DFT results

With WC, we obtain for cubic TiTaNbIr [F-43m] an E_form of -0.49 eV per atom.

Calculations on scheelite-type scandium vanadate with r2SCAN+D3(BJ)-ATM yield an E_form of -3.14 eV per atom.

With MACE-MPA-0+D3(BJ) (machine-learned potential), we obtain for cubic Ba₂TlTaO₆ [Fm-3m] an E_form of -2.65 eV per atom.

Calculations on monoclinic Si₄Ge₂SnC [Cm] with revTPSS (remark: doubtful: it includes the strain energy of another functional's geometry) yield an E_form of 0.37 eV per atom.

With PET-OMat-S (machine-learned potential), we obtain for monoclinic Y₂Co₂RhSi [C2/m] an E_form of -0.61 eV per atom.

With LDA, we obtain for monoclinic ordered SnSe₀.₆Te₀.₄ [C2/m] (remark: doubtful: it includes the strain energy of another functional's geometry) an E_form of -0.39 eV per atom.

With PBEsol, we obtain for rhombohedral Na₈SF₆ [R-3] an E_form of -2.27 eV per atom.

Calculations on monoclinic Pt₃GeSi₂ [Cm] with vdW-DF3-opt2 (remark: doubtful: it includes the strain energy of another functional's geometry) yield an E_form of -0.36 eV per atom.

With PBEsol, we obtain for orthorhombic LaHfNO₂ [I2₁2₁2₁] an E_form of -2.89 eV per atom.

With PBEsol+D3(BJ), we obtain for trigonal ordered Ga₀.₆₂₅Al₀.₃₇₅As [P3m1] (remark: doubtful: it includes the strain energy of another functional's geometry) an E_form of -0.29 eV per atom.

Calculations on tetragonal TiMoN [P4/nmm] with LDA yield an E_form of -1.36 eV per atom.

Calculations on Ga3InP3Sb [Amm2] with MACE-MPA-0 (machine-learned potential) yield an E_form of -0.30 eV per atom.